Calculated properties

We ran r2SCAN on an O atom (bonded to 1 Ga and 3 Zn; 3.45 Å from the defect) at an O vacancy holding two H (charge 0; as two H on metals; the missing O was bonded to 4 Zn; nearest metals Zn at 2.0 Å, Zn at 2.1 Å, Zn at 2.4 Å, Zn at 2.8 Å and Zn at 2.9 Å) in amorphous Ga-Zn oxide (Ga:Zn = 1:5) (remark: not checked against measurements; a learned potential made the glass; includes a lasting rearrangement of the glass; with the core hole its sign may differ) and found that its ΔE_B(O 1s, initial state) with respect to the pristine-film O average is 0.17 eV and its initial-state ΔBE(O 1s) vs. the same atom without the defect is -0.16 eV. When an O atom (bonded to 2 In and 1 Ga; 3.01 Å from the defect) at an O vacancy (charge +2; the missing O was bonded to 2 In and 1 Ga; nearest metals In at 2.2 Å, In at 2.3 Å, Ga at 2.8 Å, Ga at 3.3 Å and Ga at 3.5 Å) in amorphous In-Ga oxide (In:Ga = 1:2) is calculated with r2SCAN (remark: not checked against measurements; a learned potential made the glass; includes a lasting rearrangement of the glass; without the cell's charged background, about 0.2 eV higher per unit of positive charge; with the core hole its sign may differ), the ΔE_B(O 1s, initial state) with respect to the pristine-film O average is -0.11 eV and the initial-state ΔBE(O 1s) vs. the same atom without the defect is 0.16 eV. We ran r2SCAN on an O atom (bonded to 1 In, 1 Ga and 1 Zn; 3.84 Å from the defect) at an O vacancy with one H 2.1 Å away (charge -1; as H on metal; the missing O was bonded to 1 Ga and 2 Zn; the metals nearest to the vacant site are Ga at 1.5 Å, Zn at 1.6 Å, Zn at 1.9 Å, Ga at 3.3 Å and Zn at 3.4 Å) in amorphous In-Ga-Zn oxide (In:Ga:Zn = 1:1:4) (remark: not checked against measurements; a learned potential made the glass; it may ionize in a larger cell; metals trap two of the electrons, and in HSE06 such forms are almost never as stable as charge +1; without the cell's charged background, about 0.2 eV higher per unit of positive charge; with the core hole its sign may differ) and found that its ΔE_B(O 1s, initial state) with respect to the pristine-film O average is -0.27 eV and its initial-state ΔBE(O 1s) vs. the same atom without the defect is -0.06 eV. When interstitial H (charge -1; with two electrons trapped on metals) in In-Ga-Zn oxide (amorphous, 2:3:1 metal atomic ratio) is calculated with r2SCAN (remark: not checked against measurements; a learned potential made the glass; without the cell's charged background, about 0.2 eV higher per unit of positive charge; with the core hole its sign may differ; some sites may ionize in a larger cell; some sites aren't minima in HSE06; some sites include a lasting rearrangement of the glass; most sites are probably less stable than at charge +1), the defect-induced change in the average initial-state 1s binding energy of the same non-hydroxyl oxygen atoms within 4 Å of the defect (mean across 34 sites) is -0.07 eV, the initial-state O 1s BE shift (avg. over non-OH O within 4 Å of the defect vs. same atoms without it, min. of 34 sites) is -0.34 eV and the highest of 34 per-site averages of the initial-state O 1s XPS binding energy shift for non-hydroxyl oxygen within 4 Å of the defect, with respect to the same atoms in its absence is 0.15 eV. We ran r2SCAN on an O atom (bonded to 3 In and 1 Ga; 3.28 Å from the defect) at an O vacancy holding one H (charge +1; as H on metal; the missing O was bonded to 3 In and 1 Zn; nearest metals In at 1.8 Å, Zn at 2.0 Å, In at 2.2 Å, Ga at 3.5 Å and Zn at 3.7 Å) in In-Ga-Zn oxide (amorphous, 2:1:2 metal atomic ratio) (remark: not checked against measurements; a learned potential made the glass; includes a lasting rearrangement of the glass; without the cell's charged background, about 0.2 eV higher per unit of positive charge; with the core hole its sign may differ) and found that its ΔE_B(O 1s, initial state) with respect to the pristine-film O average is 0.35 eV and its initial-state ΔBE(O 1s) vs. the same atom without the defect is 0.21 eV. We ran r2SCAN on an O atom (bonded to 1 In and 3 Zn; 3.80 Å from the defect) at interstitial H (charge -1; as a hydroxyl; nearest metals Zn at 2.5 Å, In at 2.5 Å, In at 2.7 Å, In at 2.8 Å and In at 3.0 Å) in In-Ga-Zn oxide (amorphous, 4:1:1 metal atomic ratio) (remark: not checked against measurements; a learned potential made the glass; metals trap two of the electrons, and in HSE06 such forms are almost never as stable as charge +1; includes a lasting rearrangement of the glass; without the cell's charged background, about 0.2 eV higher per unit of positive charge; with the core hole its sign may differ) and found that its ΔE_B(O 1s, initial state) with respect to the pristine-film O average is -0.04 eV and its initial-state ΔBE(O 1s) vs. the same atom without the defect is 0.20 eV. We ran r2SCAN on an O atom (bonded to 4 In; 2.63 Å from the defect) at an O vacancy (charge 0; the missing O was bonded to 4 In; nearest metals In at 1.6 Å, In at 2.2 Å, In at 2.2 Å, In at 2.6 Å and In at 3.6 Å) in non-crystalline In-Ga oxide of metal composition In:Ga = 2:1 (remark: not checked against measurements; a learned potential made the glass; with the core hole its sign may differ) and found that its ΔE_B(O 1s, initial state) with respect to the pristine-film O average is 0.17 eV and its initial-state ΔBE(O 1s) vs. the same atom without the defect is 0.40 eV. We ran r2SCAN on an O atom (bonded to 2 In and 1 Ga; 2.60 Å from the defect) at interstitial H (charge -1; as a hydroxyl; nearest metals Ga at 2.3 Å, Ga at 2.6 Å, In at 2.6 Å, Ga at 2.7 Å and In at 2.7 Å) in non-crystalline In-Ga oxide of metal composition In:Ga = 1:1 (remark: not checked against measurements; a learned potential made the glass; metals trap two of the electrons, and in HSE06 such forms are almost never as stable as charge +1; includes a lasting rearrangement of the glass; without the cell's charged background, about 0.2 eV higher per unit of positive charge; with the core hole its sign may differ) and found that its ΔE_B(O 1s, initial state) with respect to the pristine-film O average is -0.44 eV and its initial-state ΔBE(O 1s) vs. the same atom without the defect is -0.08 eV. We ran r2SCAN on an O atom (bonded to 1 In and 3 Zn; 2.28 Å from the defect) at interstitial H (charge +1; as a hydroxyl; nearest metals Zn at 2.4 Å, Zn at 2.4 Å, Zn at 2.5 Å, Zn at 2.8 Å and Zn at 2.8 Å) in non-crystalline In-Zn oxide of metal composition In:Zn = 1:5 (remark: not checked against measurements; a learned potential made the glass; without the cell's charged background, about 0.2 eV higher per unit of positive charge; with the core hole its sign may differ) and found that its ΔE_B(O 1s, initial state) with respect to the pristine-film O average is -0.26 eV and its initial-state ΔBE(O 1s) vs. the same atom without the defect is 0.16 eV. When an O atom (bonded to 3 In and 1 Zn; to 2 In and 1 Zn without the defect; 2.77 Å from the defect) at an O vacancy holding one H (charge +1; as H on metal; the missing O was bonded to 2 In and 2 Zn; nearest metals In at 1.9 Å, Zn at 2.0 Å, Zn at 2.4 Å, In at 2.6 Å and Ga at 3.5 Å) in In-Ga-Zn oxide (amorphous, 5:1:3 metal atomic ratio) is calculated with r2SCAN (remark: not checked against measurements; a learned potential made the glass; without the cell's charged background, about 0.2 eV higher per unit of positive charge; with the core hole its sign may differ), the ΔE_B(O 1s, initial state) with respect to the pristine-film O average is -0.07 eV and the initial-state ΔBE(O 1s) vs. the same atom without the defect is -0.04 eV. When an O atom (bonded to 3 Ga; 3.12 Å from the defect) at an O vacancy holding one H (charge +1; as H on metal; the missing O was bonded to 3 Ga; nearest metals Ga at 1.6 Å, Ga at 2.0 Å, Ga at 3.0 Å, Ga at 3.1 Å and Zn at 3.3 Å) in non-crystalline Ga-Zn oxide of metal composition Ga:Zn = 5:1 is calculated with r2SCAN (remark: not checked against measurements; a learned potential made the glass; includes a lasting rearrangement of the glass; without the cell's charged background, about 0.2 eV higher per unit of positive charge; with the core hole its sign may differ), the ΔE_B(O 1s, initial state) with respect to the pristine-film O average is 0.51 eV and the initial-state ΔBE(O 1s) vs. the same atom without the defect is -0.43 eV. When an O atom (bonded to 4 In; 3.45 Å from the defect) at an O vacancy (charge 0; the missing O was bonded to 1 In, 2 Ga and 1 Zn; nearest metals Ga at 1.6 Å, Ga at 1.6 Å, In at 2.2 Å, Zn at 2.4 Å and In at 3.7 Å) in In-Ga-Zn oxide (amorphous, 2:1:1 metal atomic ratio) is calculated with r2SCAN (remark: not checked against measurements; a learned potential made the glass; with the core hole its sign may differ), the ΔE_B(O 1s, initial state) with respect to the pristine-film O average is 0.05 eV and the initial-state ΔBE(O 1s) vs. the same atom without the defect is 0.06 eV. We ran r2SCAN on an O atom (bonded to 1 Ga and 3 Zn; 3.81 Å from the defect) at interstitial H (charge -1; as a hydroxyl; nearest metals Ga at 2.5 Å, Zn at 2.6 Å, Zn at 2.8 Å, Zn at 2.8 Å and Ga at 3.1 Å) in non-crystalline Ga-Zn oxide of metal composition Ga:Zn = 1:1 (remark: not checked against measurements; a learned potential made the glass; metals trap two of the electrons; includes a lasting rearrangement of the glass; without the cell's charged background, about 0.2 eV higher per unit of positive charge; with the core hole its sign may differ) and found that its ΔE_B(O 1s, initial state) with respect to the pristine-film O average is 0.25 eV and its initial-state ΔBE(O 1s) vs. the same atom without the defect is -0.17 eV. When an O atom (bonded to 3 Ga; 1.54 Å from the defect) at an O vacancy (charge +2; the missing O was bonded to 2 Ga; nearest metals Ga at 1.6 Å, Ga at 2.7 Å, Zn at 2.8 Å, Ga at 3.1 Å and In at 3.5 Å) in In-Ga-Zn oxide (amorphous, 1:3:2 metal atomic ratio) is calculated with r2SCAN (remark: not checked against measurements; a learned potential made the glass; includes a lasting rearrangement of the glass; without the cell's charged background, about 0.2 eV higher per unit of positive charge; with the core hole its sign may differ), the ΔE_B(O 1s, initial state) with respect to the pristine-film O average is 0.82 eV and the initial-state ΔBE(O 1s) vs. the same atom without the defect is 0.28 eV. When an O atom (bonded to 2 Ga and 1 Zn; 3.78 Å from the defect) at interstitial H (charge -1; as H on metal; nearest metals In at 1.9 Å, In at 2.1 Å, Ga at 2.8 Å, In at 3.0 Å and Ga at 3.0 Å) in amorphous In-Ga-Zn oxide (In:Ga:Zn = 1:4:1) is calculated with r2SCAN (remark: not checked against measurements; a learned potential made the glass; usually not the lowest form at this charge; without the cell's charged background, about 0.2 eV higher per unit of positive charge; with the core hole its sign may differ), the ΔE_B(O 1s, initial state) with respect to the pristine-film O average is -0.32 eV and the initial-state ΔBE(O 1s) vs. the same atom without the defect is 0.22 eV. When an O atom (bonded to 1 In, 1 Ga and 1 Zn; 2.80 Å from the defect) at an O vacancy with one H 2.6 Å away (charge -1; as H on metal; the missing O was bonded to 1 In, 1 Ga and 1 Zn; the metals nearest to the vacant site are In at 1.5 Å, Ga at 1.6 Å, Ga at 2.6 Å, Ga at 3.5 Å and Ga at 3.6 Å) in amorphous InGaZnO4 (a-InGaZnO4) is calculated with r2SCAN (remark: not checked against measurements; a learned potential made the glass; the structure isn't a minimum in HSE06; metals trap two of the electrons, and in HSE06 such forms are almost never as stable as charge +1; without the cell's charged background, about 0.2 eV higher per unit of positive charge; with the core hole its sign may differ), the ΔE_B(O 1s, initial state) with respect to the pristine-film O average is -0.45 eV and the initial-state ΔBE(O 1s) vs. the same atom without the defect is -0.17 eV. When an O atom (bonded to 4 Zn; 3.34 Å from the defect) at interstitial H (charge -1; as a hydroxyl; nearest metals Zn at 2.4 Å, Zn at 2.4 Å, Zn at 2.4 Å, Zn at 2.7 Å and Ga at 2.9 Å) in non-crystalline Ga-Zn oxide of metal composition Ga:Zn = 1:2 is calculated with r2SCAN (remark: not checked against measurements; a learned potential made the glass; it may ionize in a larger cell; metals trap two of the electrons, and in HSE06 such forms are almost never as stable as charge +1; includes a lasting rearrangement of the glass; without the cell's charged background, about 0.2 eV higher per unit of positive charge; with the core hole its sign may differ), the ΔE_B(O 1s, initial state) with respect to the pristine-film O average is 0.41 eV and the initial-state ΔBE(O 1s) vs. the same atom without the defect is 0.06 eV. When an O atom (bonded to 3 Ga; 3.41 Å from the defect) at an O vacancy (charge +2; the missing O was bonded to 4 Ga; nearest metals Ga at 2.1 Å, Ga at 2.1 Å, Ga at 2.3 Å, Ga at 2.4 Å and Ga at 3.1 Å) in amorphous Ga2O3 (a-Ga2O3) is calculated with r2SCAN (remark: not checked against measurements; a learned potential made the glass; without the cell's charged background, about 0.2 eV higher per unit of positive charge; with the core hole its sign may differ), the ΔE_B(O 1s, initial state) with respect to the pristine-film O average is 0.52 eV and the initial-state ΔBE(O 1s) vs. the same atom without the defect is 0.13 eV. When an O atom (neighbours Zn at 2.01 Å (which has 4 O), Zn at 2.04 Å (5 O), In at 2.16 Å (6 O), In at 2.17 Å (5 O)) in non-crystalline In-Zn oxide of metal composition In:Zn = 1:2 (quenched, defect-free, sample ID 6) is calculated with r2SCAN (remark: not checked against measurements; a learned potential made the glass), the ΔE_B(O 1s, initial state) with respect to the pristine-film O average is -0.23 eV. We ran r2SCAN on an O atom (bonded to 3 In and 1 Zn; 3.29 Å from the defect) at an O vacancy with one H 3.8 Å away (charge -1; as H on metal; the missing O was bonded to 3 In and 1 Zn; the metals nearest to the vacant site are Zn at 1.8 Å, In at 1.8 Å, In at 2.2 Å, Zn at 2.9 Å and In at 3.2 Å) in non-crystalline In-Zn oxide of metal composition In:Zn = 2:1 (remark: not checked against measurements; a learned potential made the glass; it may ionize in a larger cell; metals trap two of the electrons, and in HSE06 such forms are almost never as stable as charge +1; without the cell's charged background, about 0.2 eV higher per unit of positive charge; with the core hole its sign may differ) and found that its ΔE_B(O 1s, initial state) with respect to the pristine-film O average is 0.23 eV and its initial-state ΔBE(O 1s) vs. the same atom without the defect is -0.04 eV. We ran r2SCAN on an O atom (bonded to 2 In and 2 Zn; 3.28 Å from the defect) at an O vacancy with one H 2.1 Å away (charge -1; as H on metal; the missing O was bonded to 2 In and 2 Zn; the metals nearest to the vacant site are Zn at 1.7 Å, In at 2.0 Å, Zn at 2.3 Å, In at 2.6 Å and Zn at 2.6 Å) in amorphous In-Zn oxide (In:Zn = 1:3) (remark: not checked against measurements; a learned potential made the glass; it may ionize in a larger cell; metals trap two of the electrons, and in HSE06 such forms are almost never as stable as charge +1; without the cell's charged background, about 0.2 eV higher per unit of positive charge; with the core hole its sign may differ) and found that its ΔE_B(O 1s, initial state) with respect to the pristine-film O average is -0.45 eV and its initial-state ΔBE(O 1s) vs. the same atom without the defect is -0.16 eV. We ran r2SCAN on an O atom (bonded to 4 In; 2.94 Å from the defect) at an O vacancy (charge 0; the missing O was bonded to 4 In; nearest metals In at 1.7 Å, In at 2.2 Å, In at 2.4 Å, In at 2.8 Å and In at 3.3 Å) in amorphous In-Ga oxide (In:Ga = 3:1) (remark: not checked against measurements; a learned potential made the glass; it may ionize in a larger cell; with the core hole its sign may differ) and found that its ΔE_B(O 1s, initial state) with respect to the pristine-film O average is 0.17 eV and its initial-state ΔBE(O 1s) vs. the same atom without the defect is -0.07 eV. When an O atom (bonded to 2 In and 1 Zn; to 3 In and 1 Zn without the defect; 2.86 Å from the defect) at an O vacancy (charge +2; the missing O was bonded to 2 In and 1 Zn; nearest metals Zn at 2.4 Å, Zn at 2.6 Å, In at 2.7 Å, In at 3.0 Å and In at 3.1 Å) in In-Ga-Zn oxide (amorphous, 2:1:3 metal atomic ratio) is calculated with r2SCAN (remark: not checked against measurements; a learned potential made the glass; without the cell's charged background, about 0.2 eV higher per unit of positive charge; with the core hole its sign may differ), the ΔE_B(O 1s, initial state) with respect to the pristine-film O average is 0.01 eV and the initial-state ΔBE(O 1s) vs. the same atom without the defect is -0.12 eV. When an O atom (bonded to 3 In and 1 Zn; 3.99 Å from the defect) at interstitial H (charge -1; as H on metal; nearest metals In at 1.8 Å, Zn at 2.0 Å, Ga at 2.7 Å, In at 2.8 Å and Zn at 2.9 Å) in In-Ga-Zn oxide (amorphous, 3:1:2 metal atomic ratio) is calculated with r2SCAN (remark: not checked against measurements; a learned potential made the glass; usually not the lowest form at this charge; includes a lasting rearrangement of the glass; without the cell's charged background, about 0.2 eV higher per unit of positive charge; with the core hole its sign may differ), the ΔE_B(O 1s, initial state) with respect to the pristine-film O average is 0.16 eV and the initial-state ΔBE(O 1s) vs. the same atom without the defect is 0.11 eV.